| formula | case | theory | remark | result |
|---|---|---|---|---|
| clean ruthenium (10-10) surface | reaction Hf(NMe2)4 → Hf(NMe2)3* + NMe2* (Hf(NMe2)4 = tetrakis(dimethylamido)hafnium) at a full inhibitor layer of aniline (bound by aniline → C6H6N* + ½ H2; 3.3 per nm²), 0.92 nm² cell, gas at 10 Pa | transition-state theory on optB88-vdW//r²SCAN+rVV10 | not checked against measurements; crowded by its periodic images; its electronic state is in doubt; r2SCAN+rVV10's magnetism here may be an artefact; the inhibitors move aside, over an unknown barrier; the product can fall back, so it assumes a further step that takes 1 s; with estimated vibrations | log10(r_net / s⁻¹) per site at 150 °C, competing reactions neglected -30.9; log10(r_net / s⁻¹) per site at 250 °C, competing reactions neglected -28.8; log10(r_net / s⁻¹) per site at 350 °C, competing reactions neglected -27.3 |
| TiN(100) (clean surface) | reaction [C7H8N]* + MoO2Cl2 → Cl* + [C7H8N]MoO2Cl at a full inhibitor layer of p-toluidine (bound by toluidine → C7H8N* + ½ H2; 5.6 per nm²), 1.78 nm² cell, gas at 10 Pa | transition-state theory on rev-vdW-DF2//r²SCAN+rVV10 | not checked against measurements; from a constrained structure, not a true saddle; other bonds change too; the final products' energy is unknown; the top may be a constrained point on the way into the layer; with estimated vibrations | log10(r_net / s⁻¹) per site at 250 °C, competing reactions neglected -49.0; log10(r_net / s⁻¹) per site at 400 °C, competing reactions neglected -38.5; log10(r_net / s⁻¹) per site at 550 °C, competing reactions neglected -31.8 |